Calculated properties

Within DFT (r2SCAN), SrMgSi (space group Pnma) is found to have a net spin moment of 0.00 μB/atom.
Zr2O (space group Imma) was studied in DFT (r2SCAN), where its net spin moment equals 0.00 μB/atom.
Within DFT (r2SCAN), ScTa3N4 (space group P-3m1) is found to have a net spin moment of 0.00 μB/atom.
K2HgSiO4 (space group I-4) was studied in DFT (r2SCAN), where its net spin moment equals 0.00 μB/atom.
Within r2SCAN+rVV10, IrNb3Mo2Te8 (space group P1) is found to have a net spin moment of 0.00 μB/atom.
SrCaLaTaO6 (space group P2_1) was studied in hybrid DFT (HSE06), where its net spin moment equals 0.00 μB/atom.
Co2SiN3 (space group Cmc2_1) was studied in DFT (r2SCAN), where its net spin moment equals 0.00 μB/atom.
Cu3Sn2Ta2O12 (space group Pn-3) was studied in r2SCAN+U (remark: the magnetic order is undecided), where its net spin moment equals 0.00 μB/atom.
Sr15Be(O2)16 (space group Cm) was studied in r2SCAN0, where its net spin moment equals 0.00 μB/atom.
Within DFT-PBEsol, Mg4MnRh6P6 (space group Im-3m) is found to have a net spin moment of 0.04 μB/atom.
CaZnS2 (space group Pna2_1) was studied in DFT (r2SCAN), where its net spin moment equals 0.00 μB/atom.
LiHfGeTaO6 (space group R3m) was studied in DFT (r2SCAN), where its net spin moment equals 0.00 μB/atom.
ZnBe2Se3 (space group Cc) was studied in DFT (r2SCAN), where its net spin moment equals 0.00 μB/atom.
ScIn2W2N4 (space group R-3m) was studied in r2SCAN+rVV10, where its net spin moment equals 0.00 μB/atom.
BaH2 (space group Fm-3m) was studied in DFT (r2SCAN), where its net spin moment equals 0.00 μB/atom.
Within DFT (r2SCAN), Sr23SiO24 (space group Pm) is found to have a net spin moment of 0.00 μB/atom.
Within DFT (r2SCAN), GeSBrCl (space group Pna2_1) is found to have a net spin moment of 0.00 μB/atom.
Within DFT (r2SCAN), Mo is found to have a net spin moment of 0.00 μB/atom.
Within r2SCAN+rVV10, CsSc3Te5 (space group C2/m) is found to have a net spin moment of 0.00 μB/atom.
Within DFT (r2SCAN), Rb3AuO (space group Pnma) is found to have a net spin moment of 0.00 μB/atom.
Within DFT (r2SCAN), Sn5Ge (space group P42/n) is found to have a net spin moment of 0.00 μB/atom.
BaTiN2 (space group Cmce) was studied in r2SCAN+rVV10, where its net spin moment equals 0.00 μB/atom.
Within DFT (r2SCAN), Pt4Be (space group I4/m) is found to have a net spin moment of 0.00 μB/atom.
Within DFT (r2SCAN), SrHfN2 (space group Pna2_1) is found to have a net spin moment of 0.00 μB/atom.